crystal & symmetry & system & functional & remark & result \\
\hline
Ru(0001)-(2×2)-O (hcp hollow, 1/4 ML) & - & band of the antisymmetric deformation of CH3 bonded to Pt (mixed with the bend of CH bonded to two C and Pt; 6 modes per cell) at the reacting site after the step Pt(MeCp)Me3 → C9H15Pt* + H* (Pt(MeCp)Me3 dissociates at a C-H bond of the ring's methyl), 1.0 nm² per periodic cell & rev-vdW-DF2 & such values missed their lab check in r2SCAN+rVV10; the product may have lower forms & mean harmonic wavenumber weighted by IR intensity 1409 cm⁻¹ \\
rutile germanium dioxide & P4$_{2}$/mnm & Y substituting for Ge (Y$_{Ge}$), charge 0, spin 1/2, about Cs symmetry, nucleus: Ge with 6 O at 1.88 to 1.91 Å, 4.28 Å from the atom with the most spin, mean of 2 alike & DD-PBE0 on HSE06 geometries & the isotropic part lacks core polarization & ⁷³Ge Fermi contact hyperfine interaction 1.31 MHz; ⁷³Ge axial hyperfine parameter b (defined by A∥ = a + 2b) -0.10 MHz \\
MgO(100) (bare) & - & band of the symmetric C-H stretch of CH3 bonded to Mg and Si (one mode per cell) at the reacting site after the step SiMe3(NMe2) → SiMe3* + NMe2*, 1.4 nm² per periodic cell & HSE06-D3(BJ) & such values missed their lab check in r2SCAN+rVV10; the product may have lower forms & vibrational frequency in the harmonic approximation 3031 cm⁻¹ \\
fluorinated monoclinic ZrO2(-111), with 18.0 F per nm² & - & recoil ejection of F from the surface, kick along the outward normal to the F atom, which has 1 F-Zr bond to the surface and is outermost, 1.33 nm² cell at 0 K & PBEsol on r2SCAN geometries & not checked against measurements & energy cost of removing a neutral fluorine atom with all atomic positions fixed 6.95 eV \\
amorphous In-Ga oxide (In:Ga = 3:1) & - & O atom (bonded to 2 In and 2 Ga at 1.96 to 2.26 Å), defect-free, quenched sample 5 & r2SCAN with semicore states & such values missed their lab check; a learned potential made the glass; the sign means little, as η is near 1 & ¹⁷O quadrupolar coupling constant C_Q -2.71 MHz \\
rutile titanium dioxide & P4$_{2}$/mnm & Cu substituting for Ti (Cu$_{Ti}$), spin-polarized, total moment 5 μB at charge state +2 and 4 μB at charge state +1, not the lowest-energy structure but a metastable one at charge state +1 & hybrid DFT (HSE06) & the same atoms are lower as another defect; depends on the cell's size; from an extrapolated curve; such barriers missed their lab check, and real ones can be far lower & classical electron capture barrier at charge +2 from the configuration coordinate diagram 1.05 eV; Marcus activation energy for electron capture by the defect in charge state +2 0.84 eV \\
a single Ta adatom on hydroxylated monoclinic HfO2(-111), with 2.3 terminal OH and 2.3 bridging OH per nm² & - & including any reaction with the surface & rev-vdW-DF2 & the same calculation in r2SCAN+rVV10 missed its lab check; may include a change of the surface itself; it reacts with the surface, and a lower structure may well be missing & binding energy relative to the free atom (positive = bound) 4.36 eV \\
clean rutile SnO$_{2}$(110) slab & - & ordered monolayer of the carboxylic acid C5H10O2 (R-COOH → RCOO* + H*, R = butyl, H* on a surface anion), molecular coverage 3.11 nm⁻², 2 per periodic cell & rev-vdW-DF2 & this kind of calculation missed its lab check; sensitive to the slab's thickness; such changes were mostly too negative & work function change upon coating (vacuum level shift, no band bending) -1.77 eV \\
isolated Ti adatom on monolayer-H-covered diamond(111), one H bonded to each top C atom & - & - & HSE06+D3(BJ)//r2SCAN+rVV10 & the same calculation in r2SCAN+rVV10 missed its lab check on metal adatoms & adsorption energy relative to the free atom (negative = bound) -0.451 eV \\
W((CH3)3CN)2(N(CH3)2)2 adsorbed on Si-terminated tetragonal WSi2(112) & - & - & r2SCAN+rVV10//rev-vdW-DF2 & the same calculation in rev-vdW-DF2 missed its lab check on binding energies & harmonic Gibbs free energy of adsorption at 10 Pa and 200 °C -1.65 eV; harmonic Gibbs free energy of adsorption at 10 Pa and 300 °C -1.26 eV; harmonic Gibbs free energy of adsorption at 10 Pa and 400 °C -0.87 eV \\
cubic gallium arsenide & - & N–Se defect pair (N$_{As}$–Se$_{As}$), charge 0, spin 1/2, about Cs symmetry, nucleus: Ga with 1 N at 2.07 Å and 3 As at 2.49 to 2.50 Å, 3.29 Å from the atom with the most spin & hybrid DFT (HSE06) & this charge is never the stable one; the cell is far too small for this state & spin-up minus spin-down electron count in the atom's Voronoi cell 0.036 electrons; atomic s spin population ρ$_{s}$ (PAW sphere) 0.010 electrons; local p-channel spin population (PAW-sphere projection) 0.013 electrons; N$_{d}$↑ − N$_{d}$↓ in the atom's PAW sphere 0.001 electrons \\
one-layer MoS$_{2}$ with 1.4 S atoms per nm² replaced by Cl & - & recoil ejection of MoCl from the surface, E$_{kick}$ = 15.32 eV away from the surface along its normal, on MoCl as a whole incl. bridging ligands, single run, 5 Mo-S and 2 Cl-Mo anchoring bonds, Mo 1.77 Å below the topmost atom, 1.40 nm² cell, 0 K & r2SCAN molecular dynamics & - & kinetic energy of the MoCl centre-of-mass motion normal to the surface after 12.62 fs 11.80 eV; kinetic energy of the MoCl centre-of-mass motion normal to the surface after 24.62 fs 7.65 eV; kinetic energy of the MoCl centre-of-mass motion normal to the surface after 42.08 fs 5.75 eV; kinetic energy of the MoCl centre-of-mass motion normal to the surface after 60.36 fs 5.26 eV; kinetic energy of the MoCl centre-of-mass motion normal to the surface after 78.56 fs 4.78 eV; kinetic energy of the MoCl centre-of-mass motion normal to the surface after 96.86 fs 3.99 eV \\
gaseous W(NH2)4Br & - & - & ωB97X-D3(BJ) & - & dipole moment 5.29 D \\
4H-silicon carbide & - & Al–C defect pair (Al$_{Si}$–C$_{i}$), 4H polytype, charge +3, on the Si site with 4 C at 1.88 to 1.89 Å, atom: Si with 3 C at 1.81 to 1.86 Å, 2.7 Å from the defect & PBEsol ΔSCF on r2SCAN geometries & such values missed their lab check; the frozen core may make Si's shifts 10 to 20% too large & Si 2p XPS chemical shift vs. the equivalent site in the defect-free crystal 1.89 eV; Si 2p BE shift referenced to the mean over Si sites in the pristine host 1.91 eV \\
In-Ga-Zn oxide (amorphous, 2:3:1 metal atomic ratio) & - & Ga atom (bonded to 4 O; 2.91 Å from the defect) at an O vacancy (charge 0; the missing O was bonded to 2 In and 1 Ga; nearest metals Ga at 1.5 Å, In at 2.4 Å, In at 2.5 Å, Zn at 2.9 Å and Ga at 2.9 Å) & DFT (r2SCAN) & not checked against measurements; a learned potential made the glass; with the core hole its sign may differ & initial-state Ga 1s core-level shift (CLS) from the mean Ga binding energy in the defect-free film 0.14 eV; initial-state Ga 1s core-level binding energy shift relative to the same atom in the defect-free structure 0.02 eV \\
In-Ga-Zn oxide (amorphous, 3:2:1 metal atomic ratio) & - & O atom (bonded to 2 In and 1 Ga; to 3 In and 1 Ga without the defect; 2.12 Å from the defect) at an O vacancy (charge +2; the missing O was bonded to 2 In, 1 Ga and 1 Zn; nearest metals In at 2.4 Å, In at 2.5 Å, Ga at 2.6 Å, Zn at 2.9 Å and Zn at 3.0 Å) & LAK on r2SCAN geometries & such values missed their lab check; a learned potential made the glass & ¹⁷O quadrupolar coupling constant C_Q 5.17 MHz \\